Calculated properties

HSE06 gives a Nb-on-Mo substitution in Cu2MoS4 (copper(I) tetrathiomolybdate) (P-42m, no. 111) an acceptor level (0/-) above Ev of 0.46 eV and an acceptor level (0/-) below Ec of 1.37 eV.